Simulation summary

When Sr2ZrNbO6 (P21/c, No. 14) is calculated with DFT (r2SCAN), the R(58.4 nm) from TDDFT is 3.1 %, the R(30.4 nm) from TDDFT is 2.72 %, the inverse absorption coefficient α⁻¹ at 58.4 nm from time-dependent density functional theory is 12.9 nm and the inverse absorption coefficient α⁻¹ at 30.4 nm from time-dependent density functional theory is 10.7 nm.